{"formula": "orthorhombic PtRu4", "sg": "Immm", "xc": "vdW-DF-cx", "density of states within about 0.2 eV of the Fermi level [states/eV per atom]": 0.867}
{"formula": "rhombohedral WV4C4P", "sg": "R-3m", "xc": "DFT-LDA", "energy of formation [eV per atom]": -0.47}
{"formula": "Ba2LaRuO6", "sg": "P-1", "xc": "HSE", "energy of formation [eV per atom]": -2.52}
{"formula": "orthorhombic FeV2C2", "sg": "Cmc21", "xc": "r²SCAN", "energy of formation [eV per atom]": -0.27}